Calculated properties

Within r2SCAN, HfNbCN (R3m) is found to have a density of electronic states g(E) within roughly 0.2 eV on either side of the Fermi level of 0.328 states/eV per atom and a mean magnitude of the group velocity on the Fermi surface of 6.679 10⁵ m/s.
The (110) surface of rock-salt ScN (Fm-3m) (6.4 Å film) was studied in PET-MAD-S 1.6 (machine-learned potential), where its surface formation energy equals 2.82 J m-2.
Within PBE, the (100) face of Cu₅Ni₂ (#12) (8.2 Å thin film) is found to have a density of electronic states g(E) within roughly 0.2 eV on either side of the Fermi level of 0.659 states/eV per atom.
Within PBE, a neutral Zr vacancy in Zr3CN (R3c) (30-atom cell, from the pure elements) is found to have an E_f of 4.26 eV.
Within PBE, the (100) face of D022 Al₃Zr (4.0 Å thin film) is found to have a surface formation energy of 1.70 J m-2.
AlCr₄CuTe₈ (#119) was studied in PBE, where its a-axis length equals 8.049 Å and its c-axis length equals 11.37 Å.
A sheet of Sb2STe2 (R3m) (3 layers) was studied in PBE+D3(BJ), where its mean nearest-neighbor separation equals 2.900 Å, its thickness excluding van der Waals radii equals 26.44 Å and its mean interlayer distance equals 9.660 Å.
Within r²SCAN+D3(BJ), the (010) surface of orthorhombic CaCl2 (Pnnm) (16.2 Å film) is found to have an electron affinity (EA) of 2.28 eV.
A freestanding sheet of GeI₂LaY (#160) (number of layers: 1) was studied in revPBE, where its calculated bandgap energy equals 0.29 eV.
Within r2SCAN, a (100)-cut slab of AlCu (around 11 angstroms thick, outermost aluminum swapped out for tin) is found to have a density of electronic states g(E) within roughly 0.2 eV on either side of the Fermi level of 0.258 states/eV per atom.
Within r2SCAN, a neutral sulfur interstitial in Pb₃S₅Sn₂ (#12) (30 atoms per supercell) is found to have a maximum atomic displacement in the host lattice of 1.012 Å.
Within AM05, an indium atom occupying a magnesium lattice site (site 1 of 2) in Ag₅CdMg₄ (#123) (25% In doping) is found to have a density of electronic states g(E) within roughly 0.4 eV on either side of the Fermi level of 0.253 states/eV per atom.
Within PBEsol, CCaO₂Sc₂ (#139) (remark: doubtful) is found to have a directionally averaged hole effective mass (harmonic mean) of 0.402 mₑ.
Within LDA, a neutral germanium vacancy in GePb (#216) (supercell of 32 atoms, under germanium-rich conditions) is found to have an E_f of 1.00 eV.
Within PBE, Ni2B (I4/mcm) is found to have a density of electronic states g(E) within roughly 0.2 eV on either side of the Fermi level of 0.623 states/eV per atom.
Within MACE-MPA-0 (machine-learned potential), Hf₃O₂SnZr₂ (#5) is found to have an incompressibility of 141 GPa.
Within PBE, the (100) face of Ag₂As₂Ba (#139) (4.5 Å thin film) (remark: doubtful) is found to have a work function of 2.54 eV.
Within HSE06@PBE, the (11-20) surface of MgZnSSe (P3m1) (6.1 Å film) is found to have a calculated direct gap Eg,dir of 3.644 eV.
The (010) surface of ZrTiSi2 (Pmc21) (5.1 Å film) was studied in PBEsol, where its density of electronic states g(E) within roughly 0.2 eV on either side of the Fermi level equals 1.178 states/eV per atom.
A tellurium atom occupying an iodine lattice site in NaCl-type ITl (1 in every 16 substituted) was studied in PBE, where its a-axis length equals 7.065 Å, its average of the 6 shortest interatomic distances from the doping site equals 3.358 Å and its relative change in mean atomic volume equals -2.133 %.
The (11-20) face of AlIr (#166) (8.4 Å thin film) was studied in PBE, where its work function equals 4.46 eV.
Within PBE+D3(BJ), a freestanding sheet of Se₄TiZr (#10) (2-layer slab) is found to have a work function of 5.36 eV.
A freestanding sheet of Sc₂SeTe₂ (#166) (3-layer slab) was studied in PBE+D3(BJ), where its density of electronic states g(E) within roughly 0.2 eV on either side of the Fermi level equals 0.108 states/eV per atom.
Within LDA, Au₂MgPbSn₂ (#160) is found to have a density of electronic states g(E) within roughly 0.4 eV on either side of the Fermi level of 0.402 states/eV per atom.